{"formula": "a-SiO2 with OH coverage of 4.1 nm⁻²", "case": "C atom (in C2H7O3Si; bonded to 3 H and O; one of 2 alike) of the adsorbed product of the step O-Si(OMe)3* + H2O → O-Si(OH)(OMe)2* + MeOH (earlier: Si(OMe)4 binds at O-H and loses OMe as MeOH), surface concentration Γ = 0.69 nm⁻²", "xc": "PBEsol ΔSCF on r²SCAN+rVV10 geometries", "remark": "its lab check passed, but had no case like this; one small patch, and a learned potential made the glass; the surface is metastable, as it has a lower form; the product may have lower forms", "core-level C 1s binding energy (from the vacuum level of the adsorbate-free surface, calibrated to one measured line) [eV]": 292.08}
{"formula": "hydroxylated m-HfO2(-111) termination (per nm²: 2.3 terminal OH, 2.3 μ-OH, 2.3 H2O)", "case": "C atom (in C4H12NSi; bonded to 2 H, N and C; C-N 1.48 Å, C-C 1.52 Å) of the adsorbed product of the step O-H* + SiH2(NEt2)2 → O-SiH2(NEt2)* + HNEt2, surface concentration Γ = 0.76 nm⁻²", "xc": "r²SCAN ΔSCF on r²SCAN+rVV10 geometries", "remark": "its lab check passed, but had no case like this; the product may have lower forms", "core-level C 1s binding energy (from the vacuum level of the adsorbate-free surface, calibrated to one measured line) [eV]": 290.74}